First-principles data

slab model of the orthorhombic Pca21 ZrO2 (001) surface (free-standing, 6 cation layers), P along [001], 1×2 supercell, 2 each of OH⁻ on the (+) polar surface and H⁺ on the (−) polar surface, Zr-site doping with 2 Nd plus 1 O vacancy per 53 Å² supercell, Nd in cation layer 1 counted from the (+) surface by r2SCAN on r2SCAN+rVV10 geometries (remark: the same calculation in r2SCAN+rVV10 missed its lab check; includes a lasting rearrangement of the host; includes a rearrangement of a face with the dopants in the middle) → ΔE_seg from the slab center, negative if favorable -0.552 eV per Nd
zinc-blende indium phosphide (space group F-43m), Si atom occupying a P lattice site, charge 0, spin 1/2, about Cs symmetry, nucleus: P with 4 In at 2.56 to 2.57 Å, 4.2 Å from the atom with the most spin, mean of 2 alike by PBEsol on HSE06 geometries (remark: sensitive to the k-mesh) → net unpaired spin inside the atomic Voronoi polyhedron 0.043 electrons
amorphous indium gallium oxide with an atomic In:Ga ratio of 1:2, O atom (bonded to 2 In and 1 Ga; 3.37 Å from the defect) at interstitial H (charge -1; as a hydroxyl; nearest metals Ga at 2.3 Å, Ga at 2.5 Å, Ga at 2.5 Å, Ga at 2.6 Å and In at 3.0 Å) by r2SCAN (remark: such values missed their lab check; a learned potential made the glass; metals trap two of the electrons, and in HSE06 such forms are almost never as stable as charge +1; includes a lasting rearrangement of the glass) → nuclear quadrupole coupling constant C_Q of ¹⁷O -2.38 MHz, asymmetry parameter η of the electric field gradient tensor 0.47
niobium phosphide (NbP) (space group I4_1md), substrate-free layer, 0.67 nm thick, parallel to the (100) plane, thickness: 4 atomic layers, adsorbate: Cl (ordered, top side only), coverage: 2.6 atoms/nm² by r2SCAN → DOS(EF) normalised by the number of atoms in the conductor 0.467 states/(eV atom)
dissociation of adsorbed CH3OH into adsorbed CH2OH and H on PF3-precovered Ru(0001) (2.9 PF3 per nm²), slab area 1.02 × 10⁻¹⁴ cm² per cell by r2SCAN+rVV10//rev-vdW-DF2 (remark: the same calculation in rev-vdW-DF2 missed its lab check on clean surfaces' barriers; any barrier to entering the layer is left out) → energy of the activated complex relative to the reactant in the gas phase -0.38 eV
wurtzite GaN (space group P63mc), Li on Ga's site, charge -2, C3v symmetry, local vibrational mode: the 2nd highest of 7, mostly of atoms other than the defect's Li by HSE06 at r2SCAN's lattice (remark: may lie within the host's longitudinal optical band) → vibrational frequency in the harmonic approximation 753 cm⁻¹
CaMgSi2O6 with an amorphous structure, reaction Si-O + HF → Si-F + H-O of one molecule with one Si-O bond, at one 1.6 Å bond picked as typical, with the attacked Si bonded to 4 O, and the leaving O to 1 Si, 1 Mg and 1 Ca at angles of 118° and 144° to the bond, in the product by r2SCAN+rVV10 (remark: a learned potential made the glass; other bonds change too; the molecule splits at another bond first) → net Bader charge of the silicon atom under attack 3.24 e, QTAIM charge of the leaving O atom -1.43 e, Bader charge of the fluorine from the molecule -0.89 e, net Bader charge on the transferring H 0.61 e
Si diffusion along the coincidence interface of W(110) with N-terminated TiN(111), matched at 14:13 surface cells, rotated by 0.8°, TiN strained by 0.8% and -2.2% by PBEsol (remark: the same calculation in r2SCAN missed its lab check; an idealized interface) → migration energy of the Si–vacancy pair on W sites along [-111] 2.87 eV, migration energy of the Si–vacancy pair on W sites along [1-12] 2.87 eV
InP:B (F-43m, N_B = 3.1×10²⁰ cm⁻³, 1.56% of In sites), periodic doping with neutral atoms, cell held at the pristine r2SCAN+rVV10 size and shape by r2SCAN (remark: not checked against measurements) → average relative change in lattice parameter for an unconstrained cell -0.357 %, (Δa/a)/N_dopant -11.66 Å3, calculated bandgap variation arising from impurity-induced lattice strain alone 0.063 eV
monoclinic zirconium dioxide (space group P2_1/c), interstitial N, total magnetic moment 0 μB for q = +1 and 1 μB for q = 0, metastable configuration at q = +1 by HSE06 + one-dimensional multiphonon theory (remark: a lower electronic state was found; one charge is never the lowest (negative U); the carrier changes its orbital on the way; one vibration describes it poorly; the host also self-traps holes; such values missed their lab check badly, and real capture can be far faster) → direct nonradiative multiphonon hole capture cross section at room temperature, initial charge state 0 3.7e-18 cm², direct nonradiative multiphonon hole capture cross section at T = 150 K, initial charge state 0 3.1e-18 cm², direct nonradiative multiphonon hole capture cross section at T = 450 K, initial charge state 0 4.9e-18 cm², hole capture coefficient Cp at room temperature by direct multiphonon capture, initial charge state 0 2.4e-11 cm³/s, Ea(σp) near 300 K, q = 0 before capture 0.01 eV
Ni (space group Fm-3m), free-standing 1.21 nm thick (100) film, 7 atomic layers, 300 K, current along [011] by r2SCAN on rescaled PBEsol geometries (remark: not checked against measurements) → conductance per unit width in the ballistic limit 25.0 G₀/nm, area-specific ballistic conductance G_bal/A 1.59 ×10¹⁵ S/m², specific ballistic conductance (G/A) divided by its bulk value 0.938, conductivity normalised by its bulk value at the same constant τ 0.898, majority-spin fraction of the ballistic conductance 35 %
silicon (Si) (space group Fd-3m), V interstitial at the 90° Shockley partial dislocation, Burgers vector 1/6⟨112⟩, line along ⟨110⟩, glide plane (111), core structure: glide set, with the single-period reconstruction, one defect per 15.4 Å of line by HSE06 on r2SCAN geometries (remark: not checked against measurements) → most stable charge state at the dislocation core with the Fermi level at mid-gap 1 e, equilibrium charge state q in the bulk for EF = E_VBM + Eg/2 1 e, (+2/+1) transition level above the bulk valence band maximum for the defect at the dislocation core 0.44 eV, (+1/0) transition level above the bulk valence band maximum for the defect at the dislocation core 0.60 eV, bulk defect level (+2/+1) above Ev 0.44 eV, bulk defect level (+1/0) above Ev 1.00 eV
Al2O3-covered Al0.25Ga0.75N(0001), N atom (bonded to 2 Al at 1.89 to 1.90 Å and 2 Ga at 1.96 to 1.97 Å; 3.2 Å from the defect's centre; 4.1 Å into the Al0.25Ga0.75N from the interface at the Ga face (0001) of Al0.25Ga0.75N) at an N vacancy (charge 0; spin moment 1 μB; 4.0 Å into the Al0.25Ga0.75N from the interface at the Ga face (0001) of Al0.25Ga0.75N) in a stack by PBEsol ΔSCF on HSE06 geometries (remark: atoms' shifts narrowly missed their lab check; one small model of the interface; the glass has partly ordered) → initial-state component of the N 1s CLS vs. the same atom in the defect-free cell 0.00 eV, contribution of final-state screening to the nitrogen 1s XPS shift compared with the same atom without the defect -0.20 eV
near-interface V_Al, Si3N4 on the polar faces of Al0.25Ga0.75N, 5.8 Å into the Al0.25Ga0.75N from interface 1, the metal face, (0001), of Al0.25Ga0.75N against Si3N4, site bonded to 4 N by HSE06 (remark: one site in one model; a metastable level; this method missed its lab check) → Fermi level position above the Al0.25Ga0.75N VBM where the stable charge state changes between 0 and -2 1.61 eV
titanium trialuminide (Al3Ti) (space group I4/mmm), substrate-free layer, 1.13 nm thick, parallel to the (101) plane, tI8 D0₂₂ lattice, 13-layer slab cut 0.87 Å above the next Al layer, Al termination top and bottom by PBEsol on rescaled r2SCAN geometries (remark: this method missed its lab check on elements' work functions) → work function Φ 4.06 eV
Ni at the Σ13 (510)[001] symmetric tilt grain boundary in bcc Mo, one solute atom per 0.76 nm² by RPBE (remark: the same calculation in r2SCAN missed its lab check) → E_seg,min (from a bulk Mo substitutional site, negative if bound) -1.37 eV
the reactant complex of the gas-phase protolysis Sc(Me-amd)Cp2 + HCl → Sc(Me-amd)CpCl + CpH, singlet; Me-amd: N,N'-dimethylacetamidinate by ωB97X-D3(BJ) → ΔS(298 K, 1 bar) relative to separated reactants -160.1 J/(mol K), sum of Hirshfeld atomic charges Σq over the fragment from reactant 1 0.12 e
amorphous gallium zinc oxide with an atomic Ga:Zn ratio of 1:1, O atom (bonded to 2 Ga and 1 Zn; 3.69 Å from the defect) at interstitial H (charge -1; as H on metal; nearest metals Zn at 1.6 Å, Ga at 1.8 Å, Zn at 2.4 Å, Ga at 3.0 Å and Zn at 3.1 Å) by HSE06 on r2SCAN geometries (remark: such values missed their lab check; a learned potential made the glass; usually not the lowest form at this charge; the sign means little, as η is near 1) → nuclear quadrupole coupling constant C_Q of ¹⁷O 4.09 MHz
clean tungsten (110) surface, ordered monolayer of the phosphonic acid C7H9O3P (R-PO(OH)2 → RPO3H* + ½ H2, R = benzyl), 4.72 molecules/nm², 2 per cell by rev-vdW-DF2 (remark: this kind of calculation missed its lab check; such changes were mostly too negative) → work-function modification Δϕ due to the coating -2.62 eV
ZrBr4* + AlH2* → AlH2Br* + ZrBr3* on the Al-terminated (110) surface of D0₂₃ ZrAl3 by harmonic transition-state theory on r2SCAN+rVV10//rev-vdW-DF2 (remark: the same calculation in rev-vdW-DF2 missed its lab check on barriers) → base-10 logarithm of the per-site forward rate constant in s⁻¹ at 200 °C and unit coverages 7.7, base-10 logarithm of the per-site forward rate constant in s⁻¹ at 300 °C and unit coverages 8.5, base-10 logarithm of the per-site forward rate constant in s⁻¹ at 400 °C and unit coverages 9.0, common logarithm of the rate constant of the back reaction in s⁻¹ per site, at 300 °C and unit coverages 10.7
free-standing (001) slab of tetragonal (P42/nmc) Hf0.5Zr0.5O2 with 8 cation layers, Miller indices referred to a 3.6 × 3.6 × 5.2 Å cell, alternating Hf and Zr planes, 2 H2O adsorbed per 26 Å² cell on each surface by r2SCAN+rVV10 (remark: not checked against measurements; it may have no barrier to the lower form; sensitive to the arrangement of H; only metastable) → unsigned vacuum potential jump ΔV_vac between opposite faces 0.82 eV, IE shift vs. bare film (from bulk Ev, avg. of both faces) -2.43 eV
amorphous In-Ga-Zn oxide (In:Ga:Zn = 3:1:2), O atom (bonded to 3 In and 1 Zn; 2.99 Å from the defect) at an O vacancy with one H 2.3 Å away (charge -1; as H on metal; the missing O was bonded to 3 In and 1 Ga; the metals nearest to the vacant site are Ga at 1.8 Å, In at 2.1 Å, In at 2.3 Å, In at 2.7 Å and Zn at 3.0 Å) by HSE06 on r2SCAN geometries (remark: such values missed their lab check; a learned potential made the glass; the structure isn't a minimum in HSE06; it may ionize in a larger cell; metals trap two of the electrons, and in HSE06 such forms are almost never as stable as charge +1) → nuclear quadrupole coupling constant C_Q of ¹⁷O -2.63 MHz
non-crystalline In–Ga–Zn oxide with [In]:[Ga]:[Zn] = 5:1:6, Zn atom (bonded to 4 O and 1 H; to 4 O without the defect; 2.23 Å from the defect) at interstitial H (charge -1; as H on metal; nearest metals Zn at 1.7 Å, In at 1.9 Å, Zn at 2.2 Å, Zn at 3.3 Å and In at 3.5 Å) by HSE06 on r2SCAN geometries (remark: such values missed their lab check; a learned potential made the glass; usually not the lowest form at this charge) → ⁶⁷Zn NQCC (C_Q) 29.7 MHz
F,H-passivated AlN(10-10) (1 F per outermost Al, 1 H per outermost N), recoil ejection of Al from the surface, Al atom 2.45 Å below the topmost atom, with 4 Al-N bonds to the surface, recoil along the outward surface normal, 0.93 nm² cell, 0 K by r2SCAN molecular dynamics (remark: not checked against measurements) → outward E_kin of Al after escape (estimate for 23.61 eV recoil) 1.26 eV, outward E_kin of Al after escape (estimate for 24.86 eV recoil) 2.79 eV